DFT results

WSe6ICl6 (space group No. 2) was studied in HSE06+D3(BJ), where its density of states N(E) averaged over approximately EF ± 0.4 eV equals 0.284 states/eV per atom.
Within DFT-PBEsol, V3P (space group No. 223) (remark: doubtful: the average over energy may be far from the value at the Fermi level itself, and can even change the other way) is found to have a density of states N(E) averaged over approximately EF ± 0.4 eV of 0.787 states/eV per atom.
A neutral Pd-on-Hf antisite in HfPd3 (space group Pm-3m) (32-atom cell) was studied in LDA (VWN) (remark: doubtful), where its density of states N(E) averaged over approximately EF ± 0.4 eV equals 0.362 states/eV per atom.
Within GFN1-xTB (tight binding), AgAuCu4I4Br4 (space group No. 44) is found to have a density of states N(E) averaged over approximately EF ± 0.4 eV of 2.020 states/eV per atom, a GH of 7.84 GPa, a modulus of elasticity (Hill average) of 21.13 GPa, a highest Γ-point phonon frequency of the simulation cell of 192.5 1/cm, an AgCu2I2Br2–AuCu2I2Br2 mixing energy (Cmm2 endmembers as reference) of -1.320 meV per atom and an isotropic Poisson ratio (VRH) of 0.348.
Within DFT-PBEsol, Ti4Nb3MoFe4 (space group No. 10) is found to have a density of states N(E) averaged over approximately EF ± 0.4 eV of 0.998 states/eV per atom.
Substitutional Pd on the Au site (Pd_Au) in L12 AuCu3 (1 in 8) was studied in N12, where its density of states N(E) averaged over approximately EF ± 0.4 eV equals 0.261 states/eV per atom.
Bi substituting for As (4-fold site) in Ca2MgRh4As3 (space group P-4m2) (1 in 12) was studied in DFT-r2SCAN, where its density of states N(E) averaged over approximately EF ± 0.4 eV equals 0.440 states/eV per atom.
Ca6Al2O (space group No. 12) was studied in DFT-r2SCAN, where its density of states N(E) averaged over approximately EF ± 0.4 eV equals 0.677 states/eV per atom.
Within vdW-DF2, BaNi2Ge (space group No. 194) is found to have a density of states N(E) averaged over approximately EF ± 0.4 eV of 0.727 states/eV per atom.
Within r2SCAN-L, substitutional Ge on the Al site (Ge_Al) in TiCuAl4 (space group No. 139) (25% Ge) is found to have a density of states N(E) averaged over approximately EF ± 0.4 eV of 0.493 states/eV per atom.
In the lab, MnB2 (P6/mmm) shows an ordered moment of 2.6 μB (for Mn, 77 K). MnB2 (space group No. 191) was studied in DFT-PBEsol (remark: not the ground state), where its density of states N(E) averaged over approximately EF ± 0.4 eV equals 0.362 states/eV per atom, its spin polarization P close to the Fermi level equals -3.01 % and its maximum site-projected spin moment equals 1.707 Bohr magnetons.
Within DFT (LDA), Al substituting for Ni (next to 8 Cu and 4 Ni) in RhNi5Cu6 (space group P2/m) (1 in 10) is found to have a density of states N(E) averaged over approximately EF ± 0.4 eV of 1.278 states/eV per atom, a total magnetic moment per cell of 0.015 Bohr magnetons and a maximum site-projected spin moment of 0.004 Bohr magnetons.
A neutral native Ca interstitial (Ca_i) in CaFe2Ni3 (space group No. 191) (36-atom cell) was studied in r2SCAN+rVV10, where its density of states N(E) averaged over approximately EF ± 0.4 eV equals 0.505 states/eV per atom, its spin polarization P close to the Fermi level equals -45.39 %, its total magnetic moment per cell equals 43.77 Bohr magnetons and its maximum site-projected spin moment equals 3.029 Bohr magnetons.
A neutral Rh-on-Al antisite (next to 5 Al) in BaRhAl6 (space group P4/mmm) (32-atom cell) was studied in DFT-HSE06, where its density of states N(E) averaged over approximately EF ± 0.4 eV equals 0.373 states/eV per atom.
Within SG4, Ge15C (space group No. 1) is found to have a density of states N(E) averaged over approximately EF ± 0.4 eV of 0.082 states/eV per atom.
Zr2InN (space group No. 194) was studied in DFT-HSE06, where its density of states N(E) averaged over approximately EF ± 0.4 eV equals 0.303 states/eV per atom.
Within DFT-PBEsol, Pt5GaP (space group No. 123) is found to have a density of states N(E) averaged over approximately EF ± 0.4 eV of 0.212 states/eV per atom.
Substitutional Ga on the Fe site (Ga_Fe) in L12 Ni3Fe (space group No. 221) (1 in 8) was studied in DFT-PBEsol, where its density of states N(E) averaged over approximately EF ± 0.4 eV equals 0.842 states/eV per atom, its spin polarization P close to the Fermi level equals -53.23 %, its total magnetic moment per cell equals 33.12 Bohr magnetons and its maximum site-projected spin moment equals 2.857 Bohr magnetons.
RuAg2Zn5 (space group Fmmm) was studied in r2SCAN-L (remark: doubtful), where its density of states N(E) averaged over approximately EF ± 0.4 eV equals 0.363 states/eV per atom.
Within mBEEF, Ga substituting for Ge (9-fold site) in Y5Ge6 (space group Cmmm) (16.7% Ga) is found to have a density of states N(E) averaged over approximately EF ± 0.4 eV of 0.494 states/eV per atom.
Within rMS-RPBEl, a neutral N vacancy defect (Vac_N) (next to 2 Hf and 4 Ti) in Hf3ZrTi2N6 (space group No. 123) (48-atom cell) is found to have a density of states N(E) averaged over approximately EF ± 0.4 eV of 0.376 states/eV per atom.
Within DFT-r2SCAN, a neutral Co-on-Al antisite (8-fold site) in Co2PtNi2Al3 (space group Cmmm) (32-atom cell) is found to have a density of states N(E) averaged over approximately EF ± 0.4 eV of 0.613 states/eV per atom, a spin polarization P close to the Fermi level of -36.94 %, a total magnetic moment per cell of 14.06 Bohr magnetons and a maximum site-projected spin moment of 2.040 Bohr magnetons.
A neutral Sr-on-In antisite in SrMgIn2Al (space group I-4m2) (25-atom cell) was studied in DFT (LDA), where its density of states N(E) averaged over approximately EF ± 0.4 eV equals 0.369 states/eV per atom.
A neutral Se vacancy defect (Vac_Se) in TaPtSe2Te2 (space group No. 164) (24-atom cell) was studied in DFT (LDA), where its density of states N(E) averaged over approximately EF ± 0.4 eV equals 0.495 states/eV per atom.
Within DFT-r2SCAN, D019 WCo3 is found to have a density of states N(E) averaged over approximately EF ± 0.4 eV of 0.615 states/eV per atom, a spin polarization P close to the Fermi level of -0.84 % and a maximum site-projected spin moment of 0.588 Bohr magnetons.
Within DFT-r2SCAN, substitutional As on the vanadium site (As_V) in L12 VPt3 (25% As) is found to have a density of states N(E) averaged over approximately EF ± 0.4 eV of 0.872 states/eV per atom, a spin polarization P close to the Fermi level of 42.72 %, a total magnetic moment per cell of 5.015 Bohr magnetons and a maximum site-projected spin moment of 1.716 Bohr magnetons.
Within DFT-PBEsol, Y substituting for Sr in BaSr2Ca3 (space group P4/mmm) (1 in 8) is found to have a density of states N(E) averaged over approximately EF ± 0.4 eV of 1.448 states/eV per atom.
Within DFT-PBEsol, substitutional W on the Sc site (W_Sc) (15-fold site) in Sc5Si3 (space group No. 193) (1 in 30) is found to have a density of states N(E) averaged over approximately EF ± 0.4 eV of 0.682 states/eV per atom.
Sn5Se5S (space group No. 12) was studied in r2SCAN+SOC, where its density of states N(E) averaged over approximately EF ± 0.4 eV equals 0.385 states/eV per atom.
Sc5Sb4Se (space group No. 71) was studied in DFT-r2SCAN, where its density of states N(E) averaged over approximately EF ± 0.4 eV equals 0.289 states/eV per atom.
A neutral Te vacancy defect (Vac_Te) (site 1 of 3) in Mo2Re2S5Te3 (space group No. 6) (48-atom cell) was studied in optB88-vdW (remark: doubtful: the cells may differ in a second way, such as a distortion that only some of them made, so their differences needn't come from the stated change), where its density of states N(E) averaged over approximately EF ± 0.4 eV equals 0.392 states/eV per atom.
A neutral C vacancy (site 1 of 2) in Nb2TiC3 (space group C2/m) (36-atom cell) was studied in DFT-r2SCAN, where its density of states N(E) averaged over approximately EF ± 0.4 eV equals 0.298 states/eV per atom.